At the LAK level, a TaN(001)/a-HfO₂/TaN(001) stack with 4.8 additional O atoms per nm² (interface 2) (remark: one small model of the interface; the same calculation in HSE06 failed its lab check) shows an electron barrier from the Fermi level to the oxide's CBM of 1.13 eV.
At the HSE06 ΔSCF on r²SCAN+rVV10 geometries level, an N atom (in C10H24N3W; bonded to 2 C and W) of the adsorbed product of the step N-H* + W(NtBu)2(NMe2)2 → N-W(NtBu)2(NMe2)* + HNMe2 on β-Si₃N₄(0001) surface with 6.0 NH₂ and 6.0 NH groups per nm² (coverage 0.67 per nm²) (remark: its lab check passed, but had no case like this; the product may have lower forms) shows a core-level N 1s binding energy (from the vacuum level of the adsorbate-free surface, calibrated to one measured line) of 402.59 eV and a core-level N 1s binding-energy shift (relative to the substrate's own line) of 2.15 eV.